When a Zn atom (neighbours O at 1.88, 1.92, 1.96 and 2.37 Å; nearest metal Ga at 2.90 Å) in reduced-density amorphous InGaZnO4 (ρ = 5.24 g cm⁻³) (non-defective cell, melt-quench realization 7) is calculated with r2SCAN ΔSCF (remark: not checked against measurements; a learned potential made the glass), the E_B(Zn 2p) − ⟨E_B(Zn 2p, defect-free film)⟩ is 0.67 eV.